Computed values

Within DD-PBE0 + transition-state theory with r²SCAN prefactors, interstitial H in amorphous In-Ga-Zn oxide (In:Ga:Zn = 2:2:1) (168-atom sample no. 3) (remark: a learned potential made the glass; the activation energy is too high, to judge by measurements) is found to have an activation energy of diffusion for the defect in the +1 charge state, 100–400 °C of 1.23 eV and a log10 of the diffusion pre-exponential factor D_0 in cm²/s, charge state +1, 100 to 400 °C of -1.8.
the gas-phase ion-pair formation e⁻ + SiMe2(NHMe) → SiMe2⁻ + NHMe⁺ (rearranged) + e⁻ was studied in ωB97M-V//ωB97X-D3(BJ) (remark: not checked against measurements), where its thermochemical threshold at 0 K equals 8.65 eV.